intermetallic HfCo$_{2}$Bi (Fm$\bar{3}$m), compare: mixture by LDA against the same mixture relaxed again → energy in LDA above the mixture of its competing phases 296 meV per atom